| formula | space group | case | theory | remark | result |
|---|---|---|---|---|---|
| clean (111) surface of copper in comparison with amorphous SiO₂ bearing 4.1 OH per square nanometer | - | initial uptake of trimethylaluminium after the inhibitor (dimethylamino)trimethylsilane (100 Pa; a full layer wherever it stays), precursor pressure of 10 Pa | transition-state theory on rev-vdW-DF2//r2SCAN+rVV10 (no better than guessing on published processes) | this method missed its lab check on sticking probabilities; first steps on ideal surfaces, not a film's selectivity; one patch of a glass that a learned potential made; the limits are for a further step that takes 1 s or no time; the slab has a lower form; this approach missed its lab check on selectivity; uptake on Cu(111) may be too high; uptake on SiO2 is rough | lower bound on log10(r_uptake on Cu(111) / r_uptake on SiO₂) at 150 °C 9.1; lower bound on log10(r_uptake on Cu(111) / r_uptake on SiO₂) at 250 °C 7.9; upper limit of log10(R_Cu(111)/R_SiO₂) for uptake at 150 °C 16.7; upper limit of log10(R_Cu(111)/R_SiO₂) for uptake at 250 °C 14.8 |
| the reaction HCl* → Cl* + H* on Rh(111) precovered with 7.9 CO per nm² | - | 1.01 nm² cell | optB88-vdW//rev-vdW-DF2 | not checked against measurements | reaction energy for separately adsorbed reactants and products -0.77 eV |
| hydroxylated monoclinic ZrO2(-111), with 4.5 bridging OH per nm² | - | reaction O-H* + MoOF4 → O-MoOF3* + HF, 1.33 nm² cell, gas at 10 Pa | transition-state theory on rev-vdW-DF2//r2SCAN+rVV10 | this method missed its lab check on sticking probabilities; a lower path may exist | common logarithm of the rate coefficient for the reverse process (per second) at 250 °C 4.2; log10 of the reactive sticking probability at 250 °C 0.0 |
| molybdenum | Im3̄m, cubic | Br hopping between interstitial positions | r2SCAN+rVV10 on rescaled r2SCAN geometries | not checked against measurements; the small cell strains the interstitial, raising its energy; the small cell strains the saddle, raising its energy | 3D migration energy barrier Em without zero-point correction 0.04 eV; ZPE-corrected 3D migration barrier (ZPE from r2SCAN) 0.03 eV |
| Ir growth on Ir(211) by thermal ALD with alternating Ir(C2H4)2Cp and H₂ pulses | - | doses: 10 Pa for 2 s then 100 Pa for 10 s, with 5 s purges | a mean-field microkinetic model on RPBE//rev-vdW-DF2 (worse than guessing on published processes) | this model missed its lab check; every site acts as a step edge in the model; the precursor already loosens a ligand as it lands; the model has no sink for the precursor's carbon, so any that stays limits growth; no sign that the precursor is stable; the window has gaps | top of the ALD temperature window over a 50 to 400 °C sweep 400 °C |
| gas-phase ion-pair formation e⁻ + SiMe2(NC4H8) → SiMe(NC4H8)⁺ + CH3⁻ + e⁻ | - | ligand: pyrrolidino | ωB97M-V//ωB97X-D3(BJ) | not checked against measurements | thermochemical threshold at 0 K 9.37 eV |
| dissociation of adsorbed CCO into adsorbed C2 and O on Ru(101̄5) | - | - | RPBE//rev-vdW-DF2 | - | activation barrier relative to the adsorbed reactant 1.16 eV |
| amorphous SiO2 with 4.1 OH per nm² | - | C atom (in C8H20HfO4; bonded to 2 H, O and C; C-O 1.41 Å, C-C 1.52 Å; one of 3 alike) of reacted Hf(OEt)4 (split into C6H15HfO3 (on O) and C2H5O (on Si)), coverage 0.34 per nm² | r2SCAN+rVV10 | one small patch, and a learned potential made the glass; the surface is metastable, as it has a lower form; other products may be lower | r(C-H) 1.10 Å; z coordinate relative to the highest non-hydrogen atom of the slab without adsorbate 1.0 Å |